{"formula": "HfZrO₄ (HZO)", "sg": "Pc", "case": "F_O-Ti_Hf complex, polar orthorhombic phase, Hf and Zr in alternate (001) planes, charge +2, spin 1/2, on the O site with 1 Hf and 2 Zr at a mean 2.11 Å, about C1 symmetry, nucleus: Hf with 7 O at 2.11 to 2.22 Å, 2.16 Å from the atom with the most spin", "xc": "r2SCAN on HSE06 geometries", "remark": "hardly checked against measurements for such a metal; the isotropic part lacks core polarization", "isotropic ¹⁷⁷Hf hyperfine coupling a [MHz]": -15.5, "axial ¹⁷⁷Hf hyperfine coupling b (A∥ = a + 2b) [MHz]": -0.48}
{"formula": "HfSiO4", "sg": "I41/amd", "case": "B on Si's site next to Y on Hf's site, charge -1, spin 1/2, about Cs symmetry, nucleus: Hf with 8 O at 2.06 to 2.45 Å, 2.2 Å from the atom with the most spin", "xc": "HSE06", "remark": "the isotropic part lacks core polarization", "isotropic ¹⁷⁷Hf hyperfine coupling a [MHz]": -38.5, "axial ¹⁷⁷Hf hyperfine coupling b (A∥ = a + 2b) [MHz]": 2.96}
{"formula": "wurtzite aluminum nitride", "sg": "P6₃mc", "case": "Hf_Al-V_Al complex, charge 0, spin 1, about Cs symmetry, nucleus: Hf with 5 N at 1.95 to 2.60 Å, part of the defect, 4.3 Å from the atom with the most spin", "xc": "HSE06", "remark": "the isotropic part lacks core polarization", "isotropic ¹⁷⁷Hf hyperfine coupling a [MHz]": -0.96, "axial ¹⁷⁷Hf hyperfine coupling b (A∥ = a + 2b) [MHz]": 0.26}
{"formula": "HfO₂ (hafnia)", "sg": "Pca2₁", "case": "C_O-Ti_Hf complex, charge -1, spin 1/2, on the O site with 3 Hf at a mean 2.10 Å, about C1 symmetry, nucleus: Hf with 6 O at 2.03 to 2.29 Å and 1 C at 2.25 Å, 2.25 Å from the atom with the most spin", "xc": "DD-PBE0 on HSE06 geometries", "remark": "hardly checked against measurements for such a metal; this charge is never the stable one; the electron may be partly the host's own; the isotropic part lacks core polarization", "isotropic ¹⁷⁷Hf hyperfine coupling a [MHz]": -5.56, "axial ¹⁷⁷Hf hyperfine coupling b (A∥ = a + 2b) [MHz]": 1.16}
{"formula": "α-Al2O3", "sg": "R-3c", "case": "Hf on Al's site next to a vacancy of Al, charge -3, spin 1/2, about C1 symmetry, nucleus: Hf with 6 O at 1.91 to 2.26 Å, part of the defect and with the most spin", "xc": "PBEsol on HSE06 geometries", "remark": "hardly checked against measurements for such a metal; the orbital term is left out, and may be large; the isotropic part lacks core polarization", "isotropic ¹⁷⁷Hf hyperfine coupling a [MHz]": -53.8, "axial ¹⁷⁷Hf hyperfine coupling b (A∥ = a + 2b) [MHz]": -19.3}
{"formula": "monoclinic zirconium dioxide", "case": "Al_Zr-Hf_Zr complex, charge 0, spin 1/2, about C1 symmetry, nucleus: Hf with 7 O at 2.04 to 2.27 Å, part of the defect, 5.68 Å from the atom with the most spin", "xc": "DD-PBE0 on HSE06 geometries", "remark": "a lower, rearranged state exists; the isotropic part lacks core polarization", "isotropic ¹⁷⁷Hf hyperfine coupling a [MHz]": -0.05, "axial ¹⁷⁷Hf hyperfine coupling b (A∥ = a + 2b) [MHz]": 0.01}
{"formula": "A-lanthana", "case": "Hf_La-N_O complex, charge +1, spin 1/2, on the O site with 6 La at a mean 2.73 Å, about C1 symmetry, nucleus: Hf with 5 O at 2.04 to 2.19 Å and 1 N at 2.32 Å, part of the defect, 2.32 Å from the atom with the most spin", "xc": "PBEsol on HSE06 geometries", "remark": "this charge is never the stable one; the isotropic part lacks core polarization", "isotropic ¹⁷⁷Hf hyperfine coupling a [MHz]": -16.7, "axial ¹⁷⁷Hf hyperfine coupling b (A∥ = a + 2b) [MHz]": 0.60}
{"formula": "cubic Y2O3", "sg": "Ia-3", "case": "Hf on Y's site next to Hf on Y's site, charge -1, spin 1/2, on the Y site with 6 O at a mean 2.28 Å and the Y site with 6 O at a mean 2.28 Å, about C1 symmetry, nucleus: Hf with 6 O at 2.01 to 2.20 Å, part of the defect, 3.45 Å from the atom with the most spin", "xc": "PBEsol on HSE06 geometries", "remark": "hardly checked against measurements for such a metal; the isotropic part lacks core polarization", "isotropic ¹⁷⁷Hf hyperfine coupling a [MHz]": 4.40, "axial ¹⁷⁷Hf hyperfine coupling b (A∥ = a + 2b) [MHz]": 0.12}
{"formula": "beta-gallium(III) oxide", "sg": "C2/m", "case": "Hf_Ga-Mg_Ga complex, charge +1, spin 1/2, on the Ga site with 6 O at a mean 2.00 Å and the Ga site with 6 O at a mean 2.00 Å, about C1 symmetry, nucleus: Hf with 6 O at 1.97 to 2.18 Å, part of the defect, 4.8 Å from the atom with the most spin", "xc": "r2SCAN on HSE06 geometries", "remark": "the isotropic part lacks core polarization", "isotropic ¹⁷⁷Hf hyperfine coupling a [MHz]": -0.24, "axial ¹⁷⁷Hf hyperfine coupling b (A∥ = a + 2b) [MHz]": 0.02}